Computed values

formula & space group & case & functional & mean distance to the nearest neighbour [Å] & distance between the film's outermost nuclei [Å] & shortest distance between two atoms [Å] \\
\hline
Ta$_{2}$WMo$_{6}$(100) surface & C2/m, No. 12 & 12.2 Å thick layer & r²SCAN & 2.643 & 11.09 & 2.506 \\